At the r²SCAN level, an H atom (no metal; nearest O at 2.88 and 2.93 Å; H at 0.767 Å) at an O vacancy holding two H (charge +1; as H2; the missing O was bonded to 1 In, 1 Ga and 1 Zn; nearest metals In at 2.1 Å, Zn at 2.4 Å, Zn at 2.9 Å, Ga at 3.0 Å and Ga at 3.2 Å) in amorphous InGaZnO4 (cooled at 3 K/ps) (remark: not checked against measurements; a learned potential made the glass; it may ionize in a larger cell; this form is never the stable one in HSE06) shows an isotropic ¹H hyperfine coupling of -29.2 MHz, a principal ¹H hyperfine value (smallest in size) of -4.4 MHz, a principal ¹H hyperfine value (middle in size) of -41.3 MHz and a principal ¹H hyperfine value (largest in size) of -42.0 MHz.
At the ωB97M-V//ωB97X-D3(BJ) level, the gas-phase dissociation MeSO3H⁻ (in loosely held pieces) → CH2SO2OH + H⁻ (parent molecule: methanesulfonic acid) (remark: not checked against measurements) shows a dissociation energy at 0 K of 3.80 eV.
According to ωB97M-V//r2SCAN+rVV10, the reaction O-H* + MoO2Cl2 → O-MoO2Cl* + HCl at a full inhibitor layer of butylphosphonic acid (bound by BuPO3H2 + OH* → PC4H10O3* + H2O; 3.4 per nm²) on amorphous SiO2 surface with an OH density of 4.1 nm⁻² (simulation cell cross-section 1.45 nm²) (remark: not checked against measurements; one patch of a glass that a learned potential made; the separated products may be too high; the slab has a lower form) has a reaction energy (from the separated reactants to the separated products) of 0.79 eV.
At the HSE06 level, an iron atom occupying a hafnium lattice site (Fe_Hf) in baddeleyite-type HfO2 (charge +2, spin 3, about C1 symmetry, nucleus: Hf with 7 O at 2.02 to 2.23 Å, 3.91 Å from the atom with the most spin) (remark: a lower, rearranged state exists) shows a net spin on the atom (in its Voronoi cell) of -0.019 electrons, a net s spin on the atom (in its PAW sphere) of -0.001 electrons, a net p spin on the atom (in its PAW sphere) of -0.001 electrons and a net d spin on the atom (in its PAW sphere) of -0.019 electrons.